First-principles data

Calculations on Al₂B₃N₅ (space group R3m, no. 160) (-1.5% biaxial strain in the (0001) plane) with r2SCAN+D3(BJ) yield an energy relative to the unstrained cell of 7.609 meV/atom and a mean in-plane stress, positive in tension of -11.00 GPa.

With PBEsol+D3(BJ)-ATM+SOC, we obtain for rutile SnO₂ (space group P4₂/mnm, no. 136) (+1.5% biaxial strain in the (100) plane, other dimensions held) an energy relative to the unstrained cell of 7.738 meV/atom and a mean in-plane stress, positive in tension of 6.643 GPa.

Calculations on TiSiO₄ (space group I4̄, no. 82) (+1.5% biaxial strain in the (001) plane) with DFT-LDA yield an energy relative to the unstrained cell of 2.285 meV/atom and a mean in-plane stress, positive in tension of 1.276 GPa.

With PET-OMat-S (machine-learned potential), we obtain for Cd₂SiS₄ (space group I4̄2m, no. 121) (+3% uniaxial strain along [100]) an energy relative to the unstrained cell of 2.009 meV/atom and a uniaxial stress, positive in tension of 0.874 GPa.